HSE06 hybrid DFT predicts that the (100) surface of YRuO3 (Pnma) (5.8 Å film) has an electron affinity χ of 3.53 eV. r2SCAN meta-GGA gives the (010) surface plane of Ag2 Se1 Si1 Te2 (Cmc21, no. 36) (t_film = 3.7 Å) an electron affinity χ of 3.66 eV. HLE16 predicts that a (001)-oriented slab of Ca1 O2 (~14 Å thick) has an electron affinity χ of 2.86 eV. rMS-RPBEl gives the (010) surface plane of Hg3 S2 Se1 (Cc, no. 9) (t_film = 19.0 Å) an electron affinity χ of 5.05 eV.